Computed values

- V6BiSb3 (R3m): PBEsol volume 17.5 Å³ per atom